Calculated properties

Task: estimate the r2SCAN meta-GGA result for Ti2Pd2Zn (P4/mbm, No. 127).
Answer: electric field gradient V_zz at Ti -3.37 ×10²¹ V/m², EFG asymmetry parameter η at the Ti site 0.46, Ti quadrupolar coupling constant C_Q (absolute value) 20.1 MHz, highest ν_NQR(Ti) 4.22 MHz, electric field gradient V_zz at Pd 7.24 ×10²¹ V/m² and EFG asymmetry parameter η at the Pd site 0.02

Task: estimate the r2SCAN meta-GGA result for RhPt2Zn (P4/mmm, No. 123).
Answer: colour parameter L* 87, a* (CIELAB colour) -1, CIE b* 7 and C* 7

Q: What does r2SCAN+U give for RbGaVF6 (P312, No. 149)?
A: The electron effective mass in the ab plane is 0.61 m0 and the m_e* along c is 0.65 m0.

Q: What does r2SCAN meta-GGA give for Sr2Au6Si3 (P-62m)?
A: The average QTAIM atomic volume of Sr is 17.6 Å3, the average QTAIM atomic volume of Au is 24.7 Å3 and the average QTAIM atomic volume of Si is 15.0 Å3.

Q: What does r2SCAN meta-GGA give for Sr3LuIrO6 (R-3c)?
A: The average QTAIM atomic volume of Sr is 16.1 Å3, the average QTAIM atomic volume of Lu is 12.5 Å3, the average QTAIM atomic volume of Ir is 12.9 Å3 and the average QTAIM atomic volume of O is 13.6 Å3.

Q: What does r2SCAN+rVV10 give for Sn2BiSb (R-3m)?
A: The Sn 5s projected DOS at the Fermi level (states/eV per Sn atom) is 0.10, the Sn 5p projected DOS at the Fermi level (states/eV per Sn atom) is 0.28, the Bi 6s projected DOS at the Fermi level (states/eV per Bi atom) is 0.026, the Bi 6p projected DOS at the Fermi level (states/eV per Bi atom) is 0.49, the Sb 5s projected DOS at the Fermi level (states/eV per Sb atom) is 0.036 and the Sb 5p projected DOS at the Fermi level (states/eV per Sb atom) is 0.37.

Q: What does r2SCAN meta-GGA give for Sc2MoAg (P4/mmm)?
A: The cell volume per atom is 19.1 Å3/atom.

Task: estimate the r2SCAN+rVV10 result for LiCdTeI (R3m, No. 160).
Answer: computed electronic band gap 1.90 eV

Q: What does r2SCAN shifted to the HSE06 gap give for Pb2CuNpO8 (C2/m)?
A: The n(0) is 2.46, the high-frequency dielectric constant is 6.08, the index of refraction at 589 nm is 3.06, the Δn(λ → ∞) is 0.478, the double refraction for 589 nm light is 1.506 and the lowest photon energy with direct absorption coefficient α_dir ≥ 1 μm⁻¹ is 2.18 eV.

Q: What does r2SCAN+rVV10 give for Na2BaTiSe4 (I-42m, No. 121)?
A: The hole effective mass m_h* in the (001) plane is 1.0 m0 and the c-axis hole effective mass is 1.1 m0.

Q: What does r2SCAN meta-GGA give for Sc8RhAg2 (C2/m)?
A: The cell volume per atom is 21.5 Å3/atom.

Q: What does r2SCAN meta-GGA give for Ti2WPd (P4/mmm, No. 123)?
A: The interband part of Im ε(ω) at a photon energy of 3 eV is 14 and the interband part of Im ε(ω) at a photon energy of 5 eV is 12.

Q: What does r2SCAN meta-GGA give for La3Pt2 (R-3)?
A: The La 5d projected DOS at the Fermi level (states/eV per La atom) is 1.05, the La 4f projected DOS at the Fermi level (states/eV per La atom) is 0.11 and the Pt 5d projected DOS at the Fermi level (states/eV per Pt atom) is 0.12.

Q: What does r2SCAN meta-GGA give for Sc2ZrCu (P4/mmm, No. 123)?
A: The real part of the dielectric constant at a wavelength of 633 nm is -2.5 and the imaginary part of the dielectric function at 633 nm is 16.

Q: What does r2SCAN meta-GGA give for Ir2PdZn4 (I4/mmm)?
A: The reflectance at 450 nm is 46 %, the reflectance at 550 nm is 54 %, the reflectance at 633 nm is 56 % and the reflectance at 650 nm is 56 %.

Q: What does r2SCAN meta-GGA give for NbSbO4 (Pnna, No. 52)?
A: The Pugh's ratio B/G is 2.57, the longitudinal wave velocity is 4.83 km s⁻¹, the shear-wave speed c_s is 2.44 km s⁻¹, the average elastic wave velocity v_m is 2.74 km s⁻¹, the characteristic Debye temperature Θ is 340 K and the κ_min is 0.94 W/m-K.

Task: estimate the r2SCAN meta-GGA result for Y5Pt2In (I4/mcm, No. 140).
Answer: E_f -0.91 eV atom⁻¹

Task: estimate the r2SCAN with spin–orbit coupling result for Ag3VSe2S2 (Cmm2, No. 35).
Answer: electronic band gap at the r2SCAN+SOC level 0.79 eV

Q: What does r2SCAN+U give for MnRh2IrO8 (Cmmm, No. 65)?
A: The E_f is -1.25 eV atom⁻¹.

Task: estimate the r2SCAN+rVV10 result for C15H17N3O3S (P-1, No. 2).
Answer: average QTAIM atomic volume of C 9.0 Å3, average QTAIM atomic volume of H 6.0 Å3, average QTAIM atomic volume of O 15.5 Å3, average QTAIM atomic volume of N 12.6 Å3 and average QTAIM atomic volume of S 30.9 Å3

Q: What does r2SCAN+rVV10 give for Ca2LaZn2Ge2 (R-3m)?
A: The mean Bader charge on calcium atoms is 0.92 e, the mean Bader charge on lanthanum atoms is 1.44 e, the mean Bader charge on zinc atoms is -0.37 e and the mean Bader charge on germanium atoms is -1.27 e.

Q: What does r2SCAN meta-GGA give for Y2W2Si2C (C2/m, No. 12)?
A: The electric field gradient V_zz at C is -3.34 ×10²¹ V/m² and the EFG asymmetry parameter η at the C site is 0.50.

Q: What does r2SCAN meta-GGA give for ZrSi64 (P-43m, No. 215)?
A: The Si–Si nearest-neighbor distance is 2.31 angstrom and the d_NN(Zr–Si) is 2.52 angstrom.

Q: What does r2SCAN meta-GGA give for Hf2ZrIr (P4/mmm, No. 123)?
A: The colour parameter L* is 81, the a* (CIELAB colour) is 0.00, the CIE b* is 6 and the C* is 6.